Simulation summary

Compound, Symmetry, Case, measured, Functional, Remark, Conduction band minimum below the vacuum level [eV]
(11-20)-oriented MgGeN2 surface, R-3m, 7.4 Å thick film, -, GGA-PBE, -, 3.94
(11-20)-oriented K2PtSi2 surface, P-3m1, 11.5 Å thick film, -, SCAN, -, 3.46
(0001)-oriented trigonal Te surface, -, 6.0 Å thick film, Te (P3121): electron affinity 4.44 eV (298 K), WC, -, 4.87
diamond-cubic Ge, Fd-3m, "(111) surface, 13.1 Å film, hydrogen-capped", -, PBE+D3(BJ), -, 4.05
GaSe, P-6m2, "two-dimensional structure, 1 ML", GaSe (phase not stated): electron affinity 3.35 eV, PBE+D3(BJ), -, 3.80
(100)-oriented ordered Mg0.2Zn0.8S surface, Imm2, 3.8 Å thick film, -, r²SCAN, -, 2.97
(110)-oriented HfSnS4 surface, Imma, 5.2 Å thick film, -, GGA-PBE, -, 4.86
(010)-oriented Ga3As2Sb surface, Imm2, 12.5 Å thick film, -, AM05, -, 3.86
ordered InTe0.5Se0.25S0.25, -, two-dimensional structure, -, PBE+D3(BJ), doubtful, 4.13
W2MoS4Se2, -, sheet, -, LAK, -, 3.98
(110)-oriented YScInN3 surface, I4mm, 9.4 Å thick film, -, revTPSS, -, 2.67
(100)-oriented tetragonal rutile SnO2 surface, -, 11.9 Å thick film, SnO2 (P42/mnm): electron affinity 4.8 eV, GGA-PBEsol, -, 6.53
(110)-oriented rutile-type SiO2 surface, -, 14.8 Å thick film, SiO2 (phase not stated): electron affinity 0.9 eV, LDA, -, 4.29
(11-20)-oriented ordered Sn0.25Si0.25Ge0.5 surface, R3m, "hydrogen-terminated film, 8.2 Å thick", -, PBE+D3, -, 3.49
(010)-oriented Ga2Te3 surface, Cc, 19.3 Å thick film, -, GGA-PBE, -, 4.30
(010)-oriented beta-TaNO surface, -, 7.5 Å thick film, -, HSE06@PBE, -, 2.24